Computed values

La5Au2Sn in I4/mcm was studied in r²SCAN, where its Drude plasma frequency equals 2.12 eV, its root mean square (RMS) electron velocity on the Fermi surface equals 2.55 ×10⁵ m/s, its resistivity–mean free path product (ρλ) equals 30.6 ×10⁻¹⁶ Ω m², its min. plasma freq. equals 1.87 eV, its ħω_p (max) equals 2.23 eV and its figure of merit ρλ along the optimal transport axis equals 28.4 ×10⁻¹⁶ Ω m². Mn8Ge in Fmmm was studied in r²SCAN, where its Drude plasma frequency equals 3.30 eV, its root mean square (RMS) electron velocity on the Fermi surface equals 3.25 ×10⁵ m/s, its resistivity–mean free path product (ρλ) equals 15.9 ×10⁻¹⁶ Ω m², its min. plasma freq. equals 2.74 eV, its ħω_p (max) equals 3.82 eV and its figure of merit ρλ along the optimal transport axis equals 11.6 ×10⁻¹⁶ Ω m². Within r²SCAN, Zr4NiC3 in P63/mmc is found to have a Drude plasma frequency of 2.50 eV, a root mean square (RMS) electron velocity on the Fermi surface of 3.96 ×10⁵ m/s, a resistivity–mean free path product (ρλ) of 32.9 ×10⁻¹⁶ Ω m², a min. plasma freq. of 1.94 eV, a ħω_p (max) of 2.73 eV and a figure of merit ρλ along the optimal transport axis of 26.7 ×10⁻¹⁶ Ω m². Within r²SCAN, Ru5WTi6 in Immm is found to have a Drude plasma frequency of 4.94 eV, a root mean square (RMS) electron velocity on the Fermi surface of 5.41 ×10⁵ m/s, a resistivity–mean free path product (ρλ) of 11.9 ×10⁻¹⁶ Ω m², a min. plasma freq. of 4.79 eV, a ħω_p (max) of 5.16 eV and a figure of merit ρλ along the optimal transport axis of 11.2 ×10⁻¹⁶ Ω m². GaPt2Si2 in P63/mmc was studied in r²SCAN, where its Drude plasma frequency equals 6.45 eV, its root mean square (RMS) electron velocity on the Fermi surface equals 9.82 ×10⁵ m/s, its resistivity–mean free path product (ρλ) equals 11.9 ×10⁻¹⁶ Ω m², its min. plasma freq. equals 4.45 eV, its ħω_p (max) equals 7.24 eV and its figure of merit ρλ along the optimal transport axis equals 9.50 ×10⁻¹⁶ Ω m². Within r²SCAN, Ru5Ta2B2P in P4/mbm is found to have a Drude plasma frequency of 3.34 eV, a root mean square (RMS) electron velocity on the Fermi surface of 4.92 ×10⁵ m/s, a resistivity–mean free path product (ρλ) of 23.1 ×10⁻¹⁶ Ω m², a min. plasma freq. of 2.02 eV, a ħω_p (max) of 5.02 eV and a figure of merit ρλ along the optimal transport axis of 10.9 ×10⁻¹⁶ Ω m². Co2PaCeP2 in P-3m1 was studied in r²SCAN, where its Drude plasma frequency equals 1.33 eV, its root mean square (RMS) electron velocity on the Fermi surface equals 1.76 ×10⁵ m/s, its resistivity–mean free path product (ρλ) equals 54.7 ×10⁻¹⁶ Ω m², its min. plasma freq. equals 1.32 eV, its ħω_p (max) equals 1.33 eV and its figure of merit ρλ along the optimal transport axis equals 51.0 ×10⁻¹⁶ Ω m². Within r²SCAN, Pt2RuNi in Pmmm is found to have a Drude plasma frequency of 3.53 eV, a root mean square (RMS) electron velocity on the Fermi surface of 2.47 ×10⁵ m/s, a resistivity–mean free path product (ρλ) of 11.3 ×10⁻¹⁶ Ω m², a min. plasma freq. of 2.82 eV, a ħω_p (max) of 4.11 eV and a figure of merit ρλ along the optimal transport axis of 9.41 ×10⁻¹⁶ Ω m². Within r²SCAN, Au2PtMg3La3 in P-62m is found to have a Drude plasma frequency of 3.62 eV, a root mean square (RMS) electron velocity on the Fermi surface of 3.87 ×10⁵ m/s, a resistivity–mean free path product (ρλ) of 15.3 ×10⁻¹⁶ Ω m², a min. plasma freq. of 3.33 eV, a ħω_p (max) of 4.14 eV and a figure of merit ρλ along the optimal transport axis of 12.3 ×10⁻¹⁶ Ω m². ScSe in Cmcm was studied in r2SCAN+rVV10, where its Drude plasma frequency equals 3.17 eV, its root mean square (RMS) electron velocity on the Fermi surface equals 4.49 ×10⁵ m/s, its resistivity–mean free path product (ρλ) equals 23.5 ×10⁻¹⁶ Ω m², its min. plasma freq. equals 1.62 eV, its ħω_p (max) equals 3.80 eV and its figure of merit ρλ along the optimal transport axis equals 16.8 ×10⁻¹⁶ Ω m². HfMnN2 in I41/amd was studied in r²SCAN, where its Drude plasma frequency equals 4.19 eV, its root mean square (RMS) electron velocity on the Fermi surface equals 6.78 ×10⁵ m/s, its resistivity–mean free path product (ρλ) equals 19.2 ×10⁻¹⁶ Ω m², its min. plasma freq. equals 2.70 eV, its ħω_p (max) equals 4.76 eV and its figure of merit ρλ along the optimal transport axis equals 15.0 ×10⁻¹⁶ Ω m². Within r²SCAN, GaCo2Y3 in P4/mmm is found to have a Drude plasma frequency of 3.24 eV, a root mean square (RMS) electron velocity on the Fermi surface of 4.46 ×10⁵ m/s, a resistivity–mean free path product (ρλ) of 22.2 ×10⁻¹⁶ Ω m², a min. plasma freq. of 0.84 eV, a ħω_p (max) of 3.93 eV and a figure of merit ρλ along the optimal transport axis of 15.4 ×10⁻¹⁶ Ω m². Co3NbTi4 in Pmmm was studied in r²SCAN, where its Drude plasma frequency equals 4.27 eV, its root mean square (RMS) electron velocity on the Fermi surface equals 3.61 ×10⁵ m/s, its resistivity–mean free path product (ρλ) equals 10.5 ×10⁻¹⁶ Ω m², its min. plasma freq. equals 3.66 eV, its ħω_p (max) equals 4.90 eV and its figure of merit ρλ along the optimal transport axis equals 8.36 ×10⁻¹⁶ Ω m². AuPtScY in F-43m was studied in r²SCAN, where its Drude plasma frequency equals 5.94 eV, its root mean square (RMS) electron velocity on the Fermi surface equals 6.44 ×10⁵ m/s and its resistivity–mean free path product (ρλ) equals 9.32 ×10⁻¹⁶ Ω m². Within r²SCAN, GaCuPtHf in F-43m is found to have a Drude plasma frequency of 3.27 eV, a root mean square (RMS) electron velocity on the Fermi surface of 4.59 ×10⁵ m/s and a resistivity–mean free path product (ρλ) of 21.7 ×10⁻¹⁶ Ω m². Within r²SCAN, AlMoTiHf in F-43m is found to have a Drude plasma frequency of 3.53 eV, a root mean square (RMS) electron velocity on the Fermi surface of 3.43 ×10⁵ m/s and a resistivity–mean free path product (ρλ) of 14.5 ×10⁻¹⁶ Ω m². Ir3MgY2Si4 in P-4m2 was studied in r²SCAN, where its Drude plasma frequency equals 4.32 eV, its root mean square (RMS) electron velocity on the Fermi surface equals 5.44 ×10⁵ m/s, its resistivity–mean free path product (ρλ) equals 14.9 ×10⁻¹⁶ Ω m², its min. plasma freq. equals 2.72 eV, its ħω_p (max) equals 4.93 eV and its figure of merit ρλ along the optimal transport axis equals 11.6 ×10⁻¹⁶ Ω m². La4Ir3 in R-3m was studied in r²SCAN, where its Drude plasma frequency equals 3.33 eV, its root mean square (RMS) electron velocity on the Fermi surface equals 5.22 ×10⁵ m/s, its resistivity–mean free path product (ρλ) equals 24.9 ×10⁻¹⁶ Ω m², its min. plasma freq. equals 2.96 eV, its ħω_p (max) equals 3.50 eV and its figure of merit ρλ along the optimal transport axis equals 22.6 ×10⁻¹⁶ Ω m². Within r²SCAN, SnGa3Pd in P21/m is found to have a Drude plasma frequency of 5.82 eV, a root mean square (RMS) electron velocity on the Fermi surface of 8.72 ×10⁵ m/s, a resistivity–mean free path product (ρλ) of 13.9 ×10⁻¹⁶ Ω m², a min. plasma freq. of 4.62 eV, a ħω_p (max) of 6.91 eV and a figure of merit ρλ along the optimal transport axis of 10.7 ×10⁻¹⁶ Ω m². Sn2Nb4CN in P-3m1 was studied in r²SCAN, where its Drude plasma frequency equals 5.25 eV, its root mean square (RMS) electron velocity on the Fermi surface equals 6.39 ×10⁵ m/s, its resistivity–mean free path product (ρλ) equals 12.3 ×10⁻¹⁶ Ω m², its min. plasma freq. equals 3.92 eV, its ħω_p (max) equals 5.80 eV and its figure of merit ρλ along the optimal transport axis equals 9.88 ×10⁻¹⁶ Ω m². GaTaZrC in P-6m2 was studied in r²SCAN, where its Drude plasma frequency equals 3.36 eV, its root mean square (RMS) electron velocity on the Fermi surface equals 4.33 ×10⁵ m/s, its resistivity–mean free path product (ρλ) equals 20.7 ×10⁻¹⁶ Ω m², its min. plasma freq. equals 2.77 eV, its ħω_p (max) equals 3.62 eV and its figure of merit ρλ along the optimal transport axis equals 18.9 ×10⁻¹⁶ Ω m². Ga2RuSc in Fm-3m was studied in r²SCAN, where its Drude plasma frequency equals 5.13 eV, its root mean square (RMS) electron velocity on the Fermi surface equals 6.18 ×10⁵ m/s and its resistivity–mean free path product (ρλ) equals 11.9 ×10⁻¹⁶ Ω m². YScGe2 in Pmc21 was studied in r²SCAN, where its Drude plasma frequency equals 3.62 eV, its root mean square (RMS) electron velocity on the Fermi surface equals 4.96 ×10⁵ m/s, its resistivity–mean free path product (ρλ) equals 19.0 ×10⁻¹⁶ Ω m², its min. plasma freq. equals 2.08 eV, its ħω_p (max) equals 5.34 eV and its figure of merit ρλ along the optimal transport axis equals 8.89 ×10⁻¹⁶ Ω m². Within r²SCAN, GaZn3Mg4 in R-3m is found to have a Drude plasma frequency of 8.52 eV, a root mean square (RMS) electron velocity on the Fermi surface of 12.9 ×10⁵ m/s, a resistivity–mean free path product (ρλ) of 8.98 ×10⁻¹⁶ Ω m², a min. plasma freq. of 8.51 eV, a ħω_p (max) of 8.54 eV and a figure of merit ρλ along the optimal transport axis of 8.97 ×10⁻¹⁶ Ω m². Within r²SCAN, ZrLaAsO in P4/nmm is found to have a Drude plasma frequency of 3.28 eV, a root mean square (RMS) electron velocity on the Fermi surface of 4.06 ×10⁵ m/s, a resistivity–mean free path product (ρλ) of 19.8 ×10⁻¹⁶ Ω m², a min. plasma freq. of 0.49 eV, a ħω_p (max) of 4.01 eV and a figure of merit ρλ along the optimal transport axis of 13.3 ×10⁻¹⁶ Ω m². Within r²SCAN, Ba8MgAg2 in Cm is found to have a Drude plasma frequency of 1.35 eV, a root mean square (RMS) electron velocity on the Fermi surface of 2.02 ×10⁵ m/s, a resistivity–mean free path product (ρλ) of 59.0 ×10⁻¹⁶ Ω m², a min. plasma freq. of 1.14 eV, a ħω_p (max) of 1.47 eV and a figure of merit ρλ along the optimal transport axis of 50.7 ×10⁻¹⁶ Ω m². Al2Cu2Sc in I4/mmm was studied in r²SCAN, where its Drude plasma frequency equals 5.60 eV, its root mean square (RMS) electron velocity on the Fermi surface equals 6.56 ×10⁵ m/s, its resistivity–mean free path product (ρλ) equals 10.7 ×10⁻¹⁶ Ω m², its min. plasma freq. equals 4.86 eV, its ħω_p (max) equals 5.93 eV and its figure of merit ρλ along the optimal transport axis equals 9.49 ×10⁻¹⁶ Ω m². Zr4CoRh3 in Pm was studied in r²SCAN, where its Drude plasma frequency equals 2.47 eV, its root mean square (RMS) electron velocity on the Fermi surface equals 2.97 ×10⁵ m/s, its resistivity–mean free path product (ρλ) equals 25.6 ×10⁻¹⁶ Ω m², its min. plasma freq. equals 2.26 eV, its ħω_p (max) equals 2.65 eV and its figure of merit ρλ along the optimal transport axis equals 22.8 ×10⁻¹⁶ Ω m². ZnAu10Mg6 in P-31m was studied in r²SCAN, where its Drude plasma frequency equals 6.08 eV, its root mean square (RMS) electron velocity on the Fermi surface equals 9.02 ×10⁵ m/s, its resistivity–mean free path product (ρλ) equals 13.1 ×10⁻¹⁶ Ω m², its min. plasma freq. equals 5.99 eV, its ħω_p (max) equals 6.26 eV and its figure of merit ρλ along the optimal transport axis equals 11.9 ×10⁻¹⁶ Ω m². Within r²SCAN, Ni15Mn2Y2 in R-3m is found to have a Drude plasma frequency of 3.02 eV, a root mean square (RMS) electron velocity on the Fermi surface of 2.33 ×10⁵ m/s, a resistivity–mean free path product (ρλ) of 17.2 ×10⁻¹⁶ Ω m², a min. plasma freq. of 2.90 eV, a ħω_p (max) of 3.24 eV and a figure of merit ρλ along the optimal transport axis of 14.1 ×10⁻¹⁶ Ω m². Within r²SCAN, Pt3Pd2Y in P6/mmm is found to have a Drude plasma frequency of 4.93 eV, a root mean square (RMS) electron velocity on the Fermi surface of 4.75 ×10⁵ m/s, a resistivity–mean free path product (ρλ) of 10.5 ×10⁻¹⁶ Ω m², a min. plasma freq. of 4.58 eV, a ħω_p (max) of 5.55 eV and a figure of merit ρλ along the optimal transport axis of 7.52 ×10⁻¹⁶ Ω m². Cu4Ca2GeSi3 in P-4m2 was studied in r²SCAN, where its Drude plasma frequency equals 5.90 eV, its root mean square (RMS) electron velocity on the Fermi surface equals 8.13 ×10⁵ m/s, its resistivity–mean free path product (ρλ) equals 11.8 ×10⁻¹⁶ Ω m², its min. plasma freq. equals 5.30 eV, its ħω_p (max) equals 6.18 eV and its figure of merit ρλ along the optimal transport axis equals 10.6 ×10⁻¹⁶ Ω m².